At the r2SCANh level, Ca₂O₆ScTa (P2₁/c, monoclinic) shows a static dielectric constant of 28.

At the r2SCANh level, As₂O₉W₂ (Cmce, orthorhombic) shows a static dielectric constant of 14.

At the r2SCAN level, CeHf₃O₈ (P1, triclinic) shows a static dielectric constant of 28.

At the r2SCAN level, Ag₃NaO₂ (Ibam, orthorhombic) shows a static dielectric constant of 8.

According to r2SCAN, Cu₃Se₃Y (R3̄, rhombohedral) has a static dielectric constant of 17.

At the r2SCAN+rVV10 level, GaLa₃O₆ (Cmc2₁, orthorhombic) shows a static dielectric constant of 17.

At the r2SCANh level, BaO₁₁Zr₅ (P2₁/c, monoclinic) shows a static dielectric constant of 19.

At the HSE06 level, Li₄Nb₃O₁₂Ta (R3, rhombohedral) shows a static dielectric constant of 36.